α-cristobalite SiO2(101) with 4.9 single silanols per nm², band of the O-H stretch of weakly hydrogen-bonded OH bonded to Si (the lower in wavenumber of 2 such; one mode per cell) at the reacting site before the step O-SiMe3* + AlMe3 → O-AlMe2* + SiMe4 (earlier: SiMe3(NMe2) binds at O-H and loses NMe2 as HNMe2), 1.6 nm² cell | DFT-PBEsol (remark: not checked against measurements; rough, from few k-points) | infrared band strength per cell, summed over the two in-plane axes 560 km/mol
β-Si3N4(0001) with surface densities of 6.0 nm⁻² for NH2 and 6.0 nm⁻² for NH, band of the wag of NH2 bonded to Hf (mixed with the torsion of NH2 bonded to Hf; one mode per cell) at the reacting site after the step N-HfCl2(NH2)* + NH3 → N-HfCl(NH2)2* + HCl (earlier: HfCl4 binds at N-H and loses Cl as HCl, then NH3 replaces the grafted group's Cl with NH2, releasing HCl), slab model with a cell area of 1.5 nm² | r2SCAN+rVV10 (remark: not checked against measurements; the product may have lower forms; less sure, as it couples to atoms that were held) | IR band intensity per simulation cell (electric field along the surface normal) 24 km/mol
Si(100)-2×1 saturated with one NH2 and one H per dimer (NH2 groups aligned on one side of the row), band of the scissor of NH2 bonded to Si (2 modes per cell) at the reacting site after the step N-H* + SiMe3(NMe2) → N-SiMe3* + HNMe2, slab model with a cell area of 1.2 nm² | rev-vdW-DF2 (remark: not checked against measurements; the product may have lower forms) | IR band intensity per simulation cell (electric field along the surface normal) 8.2 km/mol